Computed values

[optB86b-vdW] Bi2TiO5 (P4mm): net magnetic moment μ = 0.00 μB per atom
[r2SCAN+rVV10] Mn2Au3Sb3 (P1): atomic volume = 22.0 Å^3/atom
[r2SCAN] (11-22) Sc3SiB4 surface (P-6m2): specific surface energy = 2.06 J/m2
[r2SCAN+rVV10] Mg4Si2O7(NH2)(OH) (Cm): atomic volume = 12.8 Å^3/atom
[r2SCAN+rVV10] FeAlSb (Ima2), NSP calculation: calculated energy gap = 0.00 eV
[r2SCAN] Y4MnFe2GaO12 (P21/c): net magnetic moment μ = 0.00 μB per atom
[r2SCAN] Cu2PtSi (C2/c): calculated energy gap = 0.00 eV
[r2SCAN+rVV10] NaInS2 (I-42d): crystal density = 3.26 g cm⁻³, cohesive energy = 3.54 eV/atom